When tetragonal MnNiCu intermetallic (#107) is calculated with HSE06, the atomic volume is 12.9 Å3/atom.

When orthorhombic MgSiAs2 (#33) is calculated with MACE-MPA-0 (machine-learned potential), the heat of formation is -0.31 eV per atom.